{"compound": "La2Ni4Zn3Ge3", "space_group": "P6/mmm", "system": "+2.4% biaxial strain in the (0001) plane", "method": "PBE", "electronic density of states near the Fermi level (within about 0.4 eV) [states/eV per atom]": 0.585}
{"compound": "Ta2HfSi6", "space_group": "C222, #21", "method": "PBEsol", "density [g/cc]": 8.866, "mean nearest-neighbour distance [Å]": 2.586, "a-axis lattice constant [Å]": 4.823, "lattice parameter b [Å]": 8.300, "lattice parameter c [Å]": 6.633, "average Hf-site bond length (10 nearest neighbors) [Å]": 2.724}